Computed values

| compound | symmetry | expt. | functional | remark | formation energy [eV/atom] |
|---|---|---|---|---|---|
| AlAs6Ga5 | P31m | - | r²SCAN+SOC | doubtful: it includes the strain energy of another functional's geometry | -0.48 |
| HgIn2Se3Te | Cm | - | GGA-PBEsol | - | -0.39 |
| Hg4SeTe3 | Pm | - | r²SCAN | - | -0.20 |
| Ir3Ga2Al | P4/mmm | - | AM05 | - | -0.59 |
| GeSbTe3 | R3m | - | SCAN+rVV10 | - | -0.04 |
| FeRhSi2 | P4/mmm | - | r²SCAN | - | -0.35 |
| ordered chalcopyrite zinc tin diphosphide | - | formation enthalpy -86.6 kJ/mol, or -0.224 eV/atom | LDA | doubtful: it includes the strain energy of another functional's geometry | -0.19 |
| GePdZr | P6_3mc | - | r²SCAN | - | -0.88 |
| ordered YSn0.25Ge0.75 | Cm | - | GGA-PBEsol | - | -0.92 |
| VPd2Zn | P4/mmm | - | BLYP | - | -0.34 |
| Br6PbRbSb | P312 | - | PET-MAD-S 1.6 (machine-learned potential) | - | -1.24 |
| Al3CoTa2 | R-3m | - | r²SCAN | - | -0.42 |
| Mg3BeAs2O | P4/mmm | - | GGA-PBEsol | - | -0.71 |
| ordered Ge0.875Si0.125 | Cm | - | GGA-PBEsol | - | 0.00 |
| Te4Sb3AsCl4 | Cm | - | rVV10 | - | -0.49 |
| InAlTe3 | P21/m | - | SCAN | doubtful: it includes the strain energy of another functional's geometry | -0.38 |